Computed values

At the a mean-field microkinetic model on r2SCAN+rVV10//rev-vdW-DF2 (worse than guessing on published processes) level, thermal ALD of Ru on Ru(0001) from RuOF4, then CO (doses: 10 Pa for 2 s then 100 Pa for 10 s, with 5 s purges) (remark: this model missed its lab check) shows a minimum ALD-window substrate temperature (50–400 °C scanned) of 350 °C and a maximum ALD window temperature in a 50–400 °C scan of 400 °C. At the a mean-field microkinetic model on r2SCAN+rVV10//rev-vdW-DF2 (worse than guessing on published processes) level, Rh thermal ALD process Rh(CH2CHCH2)(CO)2/O2/H2 on Rh(211) (doses: 10 Pa for 2 s then 100 Pa for 10 s then 100 Pa for 10 s, with 5 s purges) (remark: this model missed its lab check; every site acts as a step edge in the model; the precursor already loosens a ligand as it lands; the model has no sink for the precursor's carbon, so any that stays limits growth; saturation is unsure, as dense layers rebuild the surface; the slab's lower magnetic state isn't used) shows a minimum ALD-window substrate temperature (50–400 °C scanned) of 50 °C.